Simulation summary

diamond cubic Si in Fd-3m, interstitial F next to interstitial F, in its lowest form at each charge by DD-r2SCAN (remark: the pair may not be bound) → lowest principal value of the force dipole tensor at defect charge q = +2, Fermi level at the top of the valence band (positive when it dilates the crystal) 8.5 eV, middle principal elastic dipole moment at charge +2, Fermi level at VBM (sign convention: positive expands the crystal) 15.9 eV, largest principal value of the elastic dipole tensor in charge state +2 with the Fermi level at the VBM (positive for lattice expansion) 22.9 eV
β-N4Si3, point defect Cr_Si, lowest-energy structure taken separately for each charge by DD-r2SCAN (remark: the supercell may bias an open shell's anisotropy; not checked against measurements) → lowest principal value of the force dipole tensor at defect charge q = -1, Fermi level at the top of the valence band (positive when it dilates the crystal) 7.5 eV, middle principal elastic dipole moment at charge -1, Fermi level at VBM (sign convention: positive expands the crystal) 11.3 eV, largest principal value of the elastic dipole tensor in charge state -1 with the Fermi level at the VBM (positive for lattice expansion) 20.5 eV
4H-CSi, point defect Mn_Si, lowest-energy structure taken separately for each charge by DD-r2SCAN (remark: not checked against measurements) → lowest eigenvalue of the elastic dipole tensor in charge state 0 (positive for lattice expansion) 2.0 eV, middle principal value of the elastic dipole tensor P_ij at q = 0 (positive = expands the crystal) 2.0 eV, maximum eigenvalue of the elastic dipole tensor P_ij for q = 0 (positive = expansive) 10.5 eV
L12 Al3Sc in #221, point defect Fe_Al by DFT (PBEsol) (remark: not checked against measurements) → minimum principal component of the elastic dipole tensor (positive = expansive) -3.0 eV, intermediate eigenvalue of the elastic dipole tensor (positive for lattice expansion) -3.0 eV, maximum eigenvalue of the elastic dipole tensor P_ij (positive = expansive) -2.6 eV